First-principles data

Calculations on Ba2SnOS3 (Immm) with r2SCAN+D3(BJ) yield a harmonic average of the effective mass of holes over crystal directions of 0.742 m_0. Calculations on cubic zinc hexafluorostannate (ZnSnF6) (Fm-3m) with LAK (remark: doubtful) yield a harmonic average of the effective mass of holes over crystal directions of 1.292 m_0. Calculations on monoclinic BaSr2CaS4 (P2/m) with r2SCAN+D3(BJ)-ATM yield a harmonic average of the effective mass of holes over crystal directions of 0.566 m_0 and a maximum zone-centre vibrational frequency of the computational cell of 270.6 cm^-1. With r2SCAN meta-GGA, we obtain for rhombohedral BaP2B2O7 (R-3m) a harmonic average of the effective mass of holes over crystal directions of 2.081 m_0. With HSE06 hybrid DFT, we obtain for trigonal SrPbSO6 (P312) (remark: doubtful) a harmonic average of the effective mass of holes over crystal directions of 5.073 m_0. With DFT-LDA, we obtain for monoclinic ordered In0.25Al0.75N (Pm) a harmonic average of the effective mass of holes over crystal directions of 0.731 m_0. With GGA-PBEsol, we obtain for trigonal Zn6S2SeTe3 (P3m1) (remark: doubtful: the gap is so narrow that the bands may be inverted) a harmonic average of the effective mass of holes over crystal directions of 0.215 m_0. Calculations on rhombohedral CsYSe2 (R3m) with GGA-PBEsol (remark: doubtful) yield a harmonic average of the effective mass of holes over crystal directions of 0.502 m_0. Calculations on MgCdZnO3 (P3m1) with LDA (VWN) yield a harmonic average of the effective mass of holes over crystal directions of 0.529 m_0. Calculations on rhombohedral Y2Sc3N5 (R3m) with GGA-PBEsol (remark: doubtful) yield a harmonic average of the effective mass of holes over crystal directions of 1.719 m_0. With HSE06 hybrid DFT, we obtain for Ca2Al3InO8 (Pm) (remark: doubtful) a harmonic average of the effective mass of holes over crystal directions of 1.385 m_0. Calculations on orthorhombic CsRb3C4N4 (Fmm2) with r2SCAN meta-GGA (remark: doubtful) yield a harmonic average of the effective mass of holes over crystal directions of 3.339 m_0. With r2SCAN meta-GGA, we obtain for monoclinic Ti2Sn2O7 (C2/m) a harmonic average of the effective mass of holes over crystal directions of 0.416 m_0, a Hill shear modulus of 44.14 GPa, a Young's modulus (Voigt–Reuss–Hill average) of 116.5 GPa, a Poisson's ratio from the Hill-averaged bulk and shear moduli of 0.320 and an isotropic aggregate VP of 5.964 km/s. Calculations on Ba2Zn2Sb2O (P63/mmc) with GGA-PBEsol yield a harmonic average of the effective mass of holes over crystal directions of 0.104 m_0, a Hill shear modulus of 33.06 GPa, a Young's modulus (Voigt–Reuss–Hill average) of 81.63 GPa, a second-order elastic constant C11 of 99.33 GPa and a second-order elastic constant C12 of 40.71 GPa. With r2SCAN meta-GGA, we obtain for monoclinic Sr3VO4 (P2/c) (remark: doubtful) a harmonic average of the effective mass of holes over crystal directions of 5.229 m_0. With vdW-DF3-opt1, we obtain for Ir2Bi2SeS (P21) (remark: doubtful) a harmonic average of the effective mass of holes over crystal directions of 0.357 m_0.